Simulation summary

## BaPdGe3 (space group I4mm)
PBE results
mass per unit volume: 6.89 g cm⁻³
formation energy with respect to competing phases: -72 meV per atom
cohesive energy Ec: 3.94 eV atom⁻¹
density of states at the Fermi level: 0.37 per eV per atom